Formula & Symmetry & Method & Formation enthalpy [eV per atom] \\
\hline
CoGaGe$_{2}$ & I4/mmm & r2SCAN & 0.16 \\